DFT results

| Formula | Space group | Theory | States at the Fermi level [per eV per atom] |
|---|---|---|---|
| tetragonal VCo5Ga2 | I4/mmm, no. 139 | r²SCAN | 0.58 |
| monoclinic La8RuRh2Pd | P2/m, no. 10 | r²SCAN | 0.91 |